DFT results

compound	case	method	remark	initial-state Ga 1s core-level binding energy shift relative to the Ga average in the defect-free film [eV]	initial-state Ga 1s core-level shift (CLS) from the same atom's binding energy in the pristine structure [eV]
a-InGaZnO (In:Ga:Zn = 2:3:1)	Ga atom (with a share of the trapped electrons; neighbours O at 1.84, 1.90 and 1.91 Å; nearest metal Ga at 2.43 Å; 4.59 Å from the defect) at an O vacancy holding one H (charge -1; as H on metal; the missing O was bonded to 2 In and 1 Ga; nearest metals In at 1.6 Å, Ga at 2.4 Å, In at 2.4 Å, Ga at 2.8 Å and Zn at 3.1 Å)	DFT-r2SCAN	not checked against measurements; a learned potential made the glass; metals trap two of the electrons, and in HSE06 such forms are almost never as stable as charge +1; without the cell's charged background, about 0.2 eV higher per unit of positive charge; with the core hole its sign may differ	-0.05	-0.42
amorphous gallium zinc oxide with an atomic Ga:Zn ratio of 5:1	Ga atom (bonded to 5 O; to 4 O without the defect; 1.47 Å from the defect) at an O vacancy (charge +2; the missing O was bonded to 3 Ga; nearest metals Ga at 1.5 Å, Ga at 2.0 Å, Ga at 2.8 Å, Ga at 3.0 Å and Ga at 3.4 Å)	DFT-r2SCAN	not checked against measurements; a learned potential made the glass; without the cell's charged background, about 0.2 eV higher per unit of positive charge; with the core hole its sign may differ	-0.28	-0.39
amorphous indium gallium oxide with an atomic In:Ga ratio of 1:5	Ga atom (bonded to 4 O; to 5 O without the defect; 2.22 Å from the defect) at an O vacancy holding one H (charge +1; as H on metal; the missing O was bonded to 3 Ga; nearest metals Ga at 1.9 Å, Ga at 2.2 Å, Ga at 2.5 Å, Ga at 3.4 Å and Ga at 3.4 Å)	DFT-r2SCAN	not checked against measurements; a learned potential made the glass; includes a lasting rearrangement of the glass; without the cell's charged background, about 0.2 eV higher per unit of positive charge; with the core hole its sign may differ	0.31	0.46
a-InGaZnO (In:Ga:Zn = 1:4:1)	Ga atom (with a share of the trapped electrons; neighbours O at 1.91, 1.92 and 1.95 Å; nearest metal Zn at 2.41 Å; 1.73 Å from the defect) at an O vacancy holding one H (charge -1; as H on metal; the missing O was bonded to 2 Ga and 1 Zn; nearest metals Zn at 1.6 Å, Ga at 1.7 Å, Ga at 1.9 Å, Ga at 3.2 Å and Ga at 3.2 Å)	DFT-r2SCAN	not checked against measurements; a learned potential made the glass; metals trap two of the electrons, and in HSE06 such forms are almost never as stable as charge +1; without the cell's charged background, about 0.2 eV higher per unit of positive charge; with the core hole its sign may differ	0.02	-0.38
amorphous indium gallium oxide with an atomic In:Ga ratio of 1:1	Ga atom (bonded to 5 O; 2.65 Å from the defect) at interstitial H (charge -1; as a hydroxyl; nearest metals Ga at 2.3 Å, Ga at 2.6 Å, In at 2.6 Å, Ga at 2.6 Å and In at 2.7 Å)	DFT-r2SCAN	not checked against measurements; a learned potential made the glass; metals trap two of the electrons, and in HSE06 such forms are almost never as stable as charge +1; includes a lasting rearrangement of the glass; without the cell's charged background, about 0.2 eV higher per unit of positive charge; with the core hole its sign may differ	0.30	0.15
a-InGaZnO (In:Ga:Zn = 1:3:2)	Ga atom (bonded to 4 O; 3.64 Å from the defect) at interstitial H (charge -1; as a hydroxyl; nearest metals Ga at 2.5 Å, Zn at 2.5 Å, Zn at 2.6 Å, Ga at 2.7 Å and In at 2.9 Å)	DFT-r2SCAN	not checked against measurements; a learned potential made the glass; metals trap two of the electrons, and in HSE06 such forms are almost never as stable as charge +1; includes a lasting rearrangement of the glass; without the cell's charged background, about 0.2 eV higher per unit of positive charge; with the core hole its sign may differ	0.26	0.19
amorphous gallium zinc oxide with an atomic Ga:Zn ratio of 2:1	Ga atom (bonded to 5 O; 3.64 Å from the defect) at interstitial H (charge -1; as H on metal; nearest metals Ga at 1.6 Å, Zn at 2.1 Å, Zn at 2.8 Å, Ga at 2.9 Å and Zn at 3.5 Å)	DFT-r2SCAN	not checked against measurements; a learned potential made the glass; usually not the lowest form at this charge; includes a lasting rearrangement of the glass; without the cell's charged background, about 0.2 eV higher per unit of positive charge; with the core hole its sign may differ	-0.02	0.04
amorphous indium gallium oxide with an atomic In:Ga ratio of 1:2	Ga atom (bonded to 4 O; 3.34 Å from the defect) at an O vacancy holding one H (charge +1; as H on metal; the missing O was bonded to 2 Ga; nearest metals Ga at 1.8 Å, Ga at 2.0 Å, Ga at 2.7 Å, In at 3.3 Å and In at 3.6 Å)	DFT-r2SCAN	not checked against measurements; a learned potential made the glass; without the cell's charged background, about 0.2 eV higher per unit of positive charge; with the core hole its sign may differ	0.24	0.10
amorphous gallium zinc oxide with an atomic Ga:Zn ratio of 1:1	Ga atom (bonded to 4 O; 2.96 Å from the defect) at an O vacancy (charge +2; the missing O was bonded to 4 Zn; nearest metals Zn at 1.8 Å, Zn at 2.1 Å, Zn at 2.4 Å, Zn at 2.5 Å and Ga at 3.0 Å)	DFT-r2SCAN	not checked against measurements; a learned potential made the glass; without the cell's charged background, about 0.2 eV higher per unit of positive charge; with the core hole its sign may differ	0.28	-0.33
Ga2O3 in the amorphous state	Ga atom (bonded to 6 O; 2.85 Å from the defect) at interstitial H (charge -1; as H on metal; nearest metals Ga at 1.6 Å, Ga at 1.8 Å, Ga at 2.8 Å, Ga at 2.8 Å and Ga at 3.0 Å)	DFT-r2SCAN	not checked against measurements; a learned potential made the glass; usually not the lowest form at this charge; includes a lasting rearrangement of the glass; without the cell's charged background, about 0.2 eV higher per unit of positive charge; with the core hole its sign may differ	0.01	0.04
amorphous gallium zinc oxide with an atomic Ga:Zn ratio of 1:2	Ga atom (bonded to 4 O; 3.81 Å from the defect) at an O vacancy (charge +2; the missing O was bonded to 1 Ga and 3 Zn; nearest metals Zn at 2.5 Å, Zn at 2.7 Å, Zn at 2.8 Å, Zn at 2.9 Å and Ga at 3.0 Å)	DFT-r2SCAN	not checked against measurements; a learned potential made the glass; includes a lasting rearrangement of the glass; without the cell's charged background, about 0.2 eV higher per unit of positive charge; with the core hole its sign may differ	-0.23	0.08
a-InGaZnO (In:Ga:Zn = 1:2:1)	Ga atom (bonded to 4 O; 3.77 Å from the defect) at an O vacancy holding one H (charge -1; as H on metal; the missing O was bonded to 2 In and 1 Ga; nearest metals Zn at 1.6 Å, Ga at 1.7 Å, In at 2.3 Å, In at 2.5 Å and In at 3.7 Å)	DFT-r2SCAN	not checked against measurements; a learned potential made the glass; metals trap two of the electrons, and in HSE06 such forms are almost never as stable as charge +1; without the cell's charged background, about 0.2 eV higher per unit of positive charge; with the core hole its sign may differ	-0.16	-0.21
a-InGaZnO (In:Ga:Zn = 2:1:3)	Ga atom (bonded to 5 O; 2.44 Å from the defect) at an O vacancy (charge +2; the missing O was bonded to 2 Ga and 2 Zn; nearest metals Ga at 1.9 Å, Zn at 2.4 Å, Ga at 2.4 Å, Zn at 2.5 Å and Zn at 3.6 Å)	DFT-r2SCAN	not checked against measurements; a learned potential made the glass; includes a lasting rearrangement of the glass; without the cell's charged background, about 0.2 eV higher per unit of positive charge; with the core hole its sign may differ	0.48	0.30